According to HSE06+D3(BJ), Sn2PtS5Se (Cm) (remark: doubtful: it includes the strain energy of another functional's geometry) has an enthalpy of formation of -0.58 eV/atom.
At the MS0 level, Ta4Rh5In (P4/mmm) (remark: doubtful: it includes the strain energy of another functional's geometry) shows an enthalpy of formation of -0.51 eV/atom.
According to optB88-vdW, Y3Pd2 (P4/mbm) (remark: doubtful: it includes the strain energy of another functional's geometry) has an enthalpy of formation of -0.78 eV/atom.
According to revTPSS, Mg2SiO4 (Fd-3m) has an enthalpy of formation of -2.83 eV/atom. Experimentally, it has a formation enthalpy of -512 kcal/mol (spinel, 298 K).
At the WC level, AgCu15Al4 (P4/mmm) (remark: doubtful: it includes the strain energy of another functional's geometry) shows an enthalpy of formation of -0.14 eV/atom.
According to OFR2, Ti4FeZn (P4/mmm) (remark: doubtful: it includes the strain energy of another functional's geometry) has an enthalpy of formation of -0.22 eV/atom.
According to rev-vdW-DF2, Ge2Te3 (P-31m) has an enthalpy of formation of -0.03 eV/atom.
At the PET-OMat-S (machine-learned potential) level, NbMoCuAl3 (P63mc) shows an enthalpy of formation of -0.28 eV/atom.
According to MACE-MPA-0 (machine-learned potential), CoPtNiCuAl4 (I4mm) has an enthalpy of formation of -0.60 eV/atom.
According to DFT-r2SCAN, Mg3Y3Pd2Au (P-62m) has an enthalpy of formation of -0.71 eV/atom.
At the DFT-HSE06 level, LaY2Cu (P4/mmm) (remark: doubtful: it includes the strain energy of another functional's geometry) shows an enthalpy of formation of -0.10 eV/atom.
At the PET-OMAD-S (machine-learned potential) level, V12Mo2SiGe (Fm-3) shows an enthalpy of formation of -0.19 eV/atom.
According to BEEF-vdW, Ti4RhPd (P4/mmm) (remark: doubtful: it includes the strain energy of another functional's geometry) has an enthalpy of formation of -0.51 eV/atom.
At the PET-MAD-S 1.6 (machine-learned potential) level, InGa5Sb3Bi3 (Pmm2) shows an enthalpy of formation of -0.13 eV/atom.
At the rVV10 level, K2Cu2SiC3 (I4mm) (remark: doubtful: it includes the strain energy of another functional's geometry) shows an enthalpy of formation of 0.39 eV/atom.
At the DFT (LDA) level, Ca4Mg4Si3Ge (I4mm) (remark: doubtful: it includes the strain energy of another functional's geometry) shows an enthalpy of formation of -0.52 eV/atom.
At the DFT (LDA) level, SrAuAs (I41md) (remark: doubtful: it includes the strain energy of another functional's geometry) shows an enthalpy of formation of -0.90 eV/atom.
At the DFT (LDA) level, FePbO3 (R-3) (remark: doubtful) shows an enthalpy of formation of -1.50 eV/atom.
At the DFT-r2SCAN level, Pt5Se2S2 (Pc) shows an enthalpy of formation of -0.40 eV/atom.
At the MACE-MPA-0 (machine-learned potential) level, Ni3Cu7 (C2/m) shows an enthalpy of formation of 0.02 eV/atom.
According to LAK, InAlPSb (P3m1) (remark: doubtful: it includes the strain energy of another functional's geometry) has an enthalpy of formation of -0.37 eV/atom.
At the DFT (LDA) level, Ag3SeF2 (Immm) shows an enthalpy of formation of -0.71 eV/atom.
At the SevenNet-0 (machine-learned potential) level, TiGeO4 (P21/c) shows an enthalpy of formation of -2.32 eV/atom.
At the optPBE-vdW level, TiCoGe2 (P4/nmm) (remark: doubtful: it includes the strain energy of another functional's geometry) shows an enthalpy of formation of -0.38 eV/atom.